First-principles data

| crystal | symmetry | system | theory | result |
|---|---|---|---|---|
| In2GaAsSb2 | P3m1 | +2% uniaxial strain along [1-100] | PET-OMat-S (machine-learned potential) | lowest zone-centre optic mode frequency (negative when imaginary) 31.79 cm-1 |
| LuScSi2O7 | C2 | +1.8% shear strain between [010] and [001] | GGA-PBEsol | effective mass of electrons 2.04 mₑ |
| SnHf2CGe2 | P3m1 | - | r2SCAN+rVV10 | calculated bandgap 0.00 eV |
| magnesium metagermanate (MgGeO3) | R32, no. 155 | (11-20) biaxial strain, ε = +0.8% | MACE-MPA-0 (machine-learned potential) | E(ε) − E(0) 1.258 meV/atom; mean biaxial stress (tension positive) 2.478 GPa |